We ran r2SCAN+rVV10 on W<sub>2</sub>ZrO<sub>7</sub> (space group C2/c, monoclinic) and found that its mass per unit volume is 7.90 g/cm3, its ΔE vs. competing phases is 85 meV per atom, its cohesive energy per atom is 6.92 eV/atom and its density of states at the Fermi level is 0.27 per eV per atom.
When InCu<sub>6</sub> (space group P3m1, trigonal) is calculated with r2SCAN, the atomic volume is 12.9 Å³/atom.
When Fe2ZnGa4 (space group I4/mmm) is calculated with r2SCAN, the max. atomic moment is 2.56 μ_B, the magnetization is 0.00 T, the Fermi-level spin polarization magnitude is 0.00 % and the magnetic energy difference ΔE = E<sub>other</sub> − E<sub>FM</sub> (lowest-energy other order) is -37 meV per magnetic atom.
When Ga<sub>3</sub>In<sub>8</sub>AuCs<sub>8</sub> (space group R-3c, rhombohedral) is calculated with r2SCAN+rVV10, the atomic volume is 40.8 Å³/atom.
We ran r2SCAN+rVV10 on TiScSbO<sub>6</sub> (space group Pna2<sub>1</sub>, orthorhombic) and found that its atomic volume is 11.2 Å³/atom.
When Cs8TeSe3 (space group Pm) is calculated with diffusion Monte Carlo on cohesion (with LDA's fixed nodes, against r2SCAN), the DMC correction to E<sub>coh</sub> is 0.16 eV/atom.
When the (11-20) surface of LiZnIn3Bi4 (space group P3m1) is calculated with r2SCAN+rVV10, the work function is 4.16 eV.
When CrNb11O12 (space group I4/mmm) is calculated with r2SCAN, the mass per unit volume is 7.11 g/cm3, the ΔE vs. competing phases is 26 meV per atom, the cohesive energy per atom is 6.69 eV/atom and the density of states at the Fermi level is 0.30 per eV per atom.
When V<sub>5</sub>MnTe<sub>6</sub> (space group P-31m, trigonal) is calculated with r2SCAN+rVV10 (remark: the magnetic order is undecided), the magnetization M is 0.17 μB per atom.
When Al<sub>3</sub>NiO<sub>6</sub> (space group R3, rhombohedral) is calculated with r2SCAN+U, the mass per unit volume is 4.52 g/cm3 and the ΔE vs. competing phases is 66 meV per atom.
We ran r2SCAN+U on Li<sub>16</sub>Cu<sub>8</sub>V<sub>7</sub>O<sub>32</sub>P (space group P1, triclinic) (element: Li) and found that its mean Li–host binding energy is 3.65 eV, its average open-circuit voltage (OCV) for full lithium removal is 3.65 V, its relative volume increase over the lattice with all lithium extracted is 30.1 % and its decomposition energy after full lithium extraction (negative if stable) is 67 meV per atom.
When Zn3MoO6 (space group R3) is calculated with r2SCAN, the theoretical VBM–CBM gap is 2.28 eV.
We ran r2SCAN on Sn<sub>2</sub>Si (space group C222<sub>1</sub>, orthorhombic) and found that its atomic volume is 32.0 Å³/atom.
We ran r2SCAN on the (112) face of Re<sub>3</sub>W (space group P4<sub>2</sub>/mmc, tetragonal) and found that its work function is 4.69 eV.
We ran r2SCAN+rVV10 on V3PdSb3 (space group P3112) and found that its atomic volume is 19.3 Å³/atom.
We ran HSE06 fit to orders on SrGeRuO<sub>5</sub> (space group C2/c, monoclinic) (transition: Néel) and found that its mean-field Néel temperature T_N from HSE06 energy mapping is 1013 K, its paramagnetic Curie temperature θ<sub>p</sub> by energy-mapping analysis with HSE06 is -1120 K, its magnon bandwidth W from a fit to HSE06 energies of magnetic configurations is 248 meV and its magnon velocity from HSE06 energy mapping is 133.3 km s⁻¹.
We ran r2SCAN on Fe<sub>2</sub>TaTi (space group Fm-3m, cubic) and found that its max. atomic moment is 1.40 μ_B, its magnetization is 0.22 T and its Fermi-level spin polarization magnitude is 59 %.
When Ba2CuTe3 (space group P1) is calculated with r2SCAN, the mass per unit volume is 5.40 g/cm3, the ΔE vs. competing phases is 50 meV per atom, the cohesive energy per atom is 3.86 eV/atom and the density of states at the Fermi level is 0.18 per eV per atom.
When Sr2Sc2Te5 (space group Immm) is calculated with r2SCAN, the mass per unit volume is 5.26 g/cm3 and the cohesive energy per atom is 4.21 eV/atom.
We ran r2SCAN on Nb<sub>4</sub>MnTe<sub>4</sub> (space group P4/m, tetragonal) and found that its mass per unit volume is 5.50 g/cm3, its ΔE vs. competing phases is -15 meV per atom, its cohesive energy per atom is 4.72 eV/atom and its density of states at the Fermi level is 0.24 per eV per atom.
We ran r2SCAN on CaC2 (space group P2) and found that its ε<sub>elec</sub> from r2SCAN is 6.29.
When TaCo<sub>2</sub>O<sub>6</sub> (space group P4<sub>2</sub>/mnm, tetragonal) is calculated with r2SCAN, the max. atomic moment is 0.33 μ_B, the magnetization is 0.13 T, the Fermi-level spin polarization magnitude is 100 % and the magnetic energy difference ΔE = E<sub>other</sub> − E<sub>FM</sub> (lowest-energy other order) is 13 meV per magnetic atom.
When Cr<sub>2</sub>Cu<sub>3</sub>F<sub>17</sub> (space group C2/m, monoclinic) is calculated with r2SCAN+rVV10, the shear modulus is 30 GPa and the elastic modulus (E) is 74 GPa.
We ran r2SCAN+rVV10 on InPt<sub>4</sub>Te<sub>7</sub> (space group P-3m1, trigonal) (without spin polarization) and found that its atomic volume is 24.9 Å³/atom.